compound, space group, functional, shear elastic modulus [GPa], modulus of elasticity in tension [GPa]
TiTaC, P-1, r2SCAN, 119, 298
Ni2B, Fm-3m, r2SCAN, 83, 224